Computed values

When the recoil ejection of SiF from the surface of β-Si3N4(0001) with 6.0 NH2 and 6.0 NH per nm², then modified (NH2 replaced by F: 0.7 per nm²) (21.81 eV center-of-mass recoil of SiF along the outward normal, with its Si atom 2.32 Å below the highest atom and 3 Si-N bonds to the substrate, cell area 1.50 nm², T = 0 K, one trajectory) is calculated with r²SCAN molecular dynamics, the greatest force pulling the SiF back is 9.47 eV/Å, the rise of the SiF at the greatest force is 1.02 Å, the angle of its flight from the normal (as the SiF comes clear) is 62 degrees, the kinetic energy of its lateral motion (as the SiF comes clear) is 1.71 eV, the kinetic energy of its rotation and vibration (as the SiF comes clear) is 0.65 eV and the kinetic energy of the slab (as the SiF comes clear) is 2.61 eV. We ran r²SCAN molecular dynamics on the recoil ejection of SiF from the surface of α-cristobalite SiO2(101) with 4.9 single silanols per nm², then modified (added HF: 0.6 per nm²) (kick along the outward normal to the group SiF as a whole, which has 3 Si-O bonds to the surface and whose Si lies 3.13 Å below the highest atom, 1.63 nm² cell at 0 K, one trajectory after a recoil of 27.94 eV) and found that its greatest force pulling the SiF back is 12.59 eV/Å, its rise of the SiF at the greatest force is 0.95 Å, its angle of its flight from the normal (as the SiF comes clear) is 36 degrees, its kinetic energy of its lateral motion (as the SiF comes clear) is 0.98 eV, its kinetic energy of its rotation and vibration (as the SiF comes clear) is 1.98 eV and its kinetic energy of the slab (as the SiF comes clear) is 3.26 eV.